First-principles data

silver niobium telluride Ag3NbTe4 (space group P-43m, No. 215); r2SCAN and r2SCAN+rVV10 (remark: signs depend on the cell's orientation); electro-optical coefficient r41 0.43 pm/V
CuInSiTe4 (space group I-4, No. 82); DFT (r2SCAN); refractive index for light polarized perpendicular to the c axis 3.124; refractive index nc (E ∥ c) 3.126
Rb2SeCl6 (space group Fm-3m, No. 225); r2SCAN+rVV10; one-dimensional rms displacement of Rb atoms at 0 K 0.058 Å; one-dimensional rms displacement of Se atoms at 0 K 0.044 Å; one-dimensional rms displacement of Cl atoms at 0 K 0.066 Å
Cu2CdSiSe2S2 (space group C2, No. 5); DFT (r2SCAN); phonon free energy Fph(50 K) 35 meV per atom; phonon free energy Fph(100 K) 31 meV per atom; phonon free energy Fph(200 K) 11 meV per atom; phonon free energy Fph(298 K) -19 meV per atom; phonon free energy Fph(600 K) -152 meV per atom; phonon free energy Fph(1000 K) -388 meV per atom
Li2IrIn (space group F-43m), holes; HSE06 with spin–orbit coupling; thermoelectric power at 600 K and a carrier density of 1e+18 cm⁻³ -8 μV/K; thermoelectric power at 600 K and a carrier density of 1e+19 cm⁻³ -8 μV/K; thermoelectric power at 600 K and a carrier density of 1e+20 cm⁻³ -8 μV/K; thermoelectric power at 600 K and a carrier density of 1e+21 cm⁻³ -9 μV/K
CoSeO4·H2O (space group C2/c); r2SCAN+U; shortest H–O distance 0.99 Å; shortest Se–O distance 1.64 Å; shortest Co–O distance 2.05 Å
Mo2N (space group P63/mmc); DFT (r2SCAN); maximum phonon frequency 590 1/cm; phonon band center 304 1/cm; Debye temp. (from avg. phonon frequency) 583 K; width of the widest forbidden frequency range between phonon bands 117 1/cm; zero-point energy 56.6 meV per atom; isochoric specific heat capacity (298 K) 0.298 J g⁻¹ K⁻¹
Pb2OClF (space group Cmme); DFT (r2SCAN); wavenumber of the highest-lying longitudinal polar phonon 463 1/cm
barium lanthanum copper sulfide BaLaCuS3 (space group Pnma, No. 62); r2SCAN+rVV10; one-dimensional rms displacement of Ba atoms at 0 K 0.039 Å; one-dimensional rms displacement of La atoms at 0 K 0.036 Å; one-dimensional rms displacement of Cu atoms at 0 K 0.053 Å; one-dimensional rms displacement of S atoms at 0 K 0.052 Å
tungsten nickel boride W2NiB2 (space group Immm, No. 71); DFT (r2SCAN); λep 0.27; partial λ of the lowest three phonon branches relative to λ_tot 33 %; superconducting Tc 0.00 K; superconducting Tc from anisotropic theory 0.00 K; phonon-enhanced Sommerfeld coefficient 4.6 mJ/(K² mol of formula units); N(EF) for both spins 0.31 per eV per atom
Eu2(C2O4)(HPO3)2·4H2O (space group P-1, No. 2); r2SCAN and HSE06; optical dielectric constant 2.55; ε_ionic 3.95; n 1.60; linear birefringence 0.088; sub-gap reflectivity R 0.053; optical polarizability 26.4 Å³ per formula unit
barium silver gold oxide Ba4AgAuO6 (space group Cmcm, No. 63), at 300 K; DFT (r2SCAN); 50% quantile of the κL-weighted phonon frequency distribution for a 100 nm grain size 50 1/cm; 90% quantile of the κL-weighted phonon frequency distribution for a 100 nm grain size 202 1/cm